Computed values

We ran HSE06 on a pair made of a vanadium-for-silicon substitution and a fluorine-for-carbon substitution in 4H-SiC (4H polytype, charge +3, spin 1/2, on the quasi-cubic site of C and the quasi-cubic site of Si, about C1 symmetry, nucleus: V with 4 C at 1.89 to 2.18 Å and 3 Si at 2.56 to 2.62 Å, part of the defect and with the most spin) (remark: transition-metal guests' couplings missed their lab check; the orbital term is left out, and may be large) and found that its principal ⁵¹V hyperfine value (smallest in size) is 17.3 MHz, its principal ⁵¹V hyperfine value (middle in size) is -54.2 MHz, its principal ⁵¹V hyperfine value (largest in size) is -288 MHz and its core-polarization part of the isotropic ⁵¹V hyperfine coupling is -238 MHz.